Computed values

| formula | symmetry | case | method | VBM depth below vacuum [eV] |
|---|---|---|---|---|
| AlGaO3(11-20) surface | R-3 | film thickness 4.9 Å | DFT-PBE | 6.75 |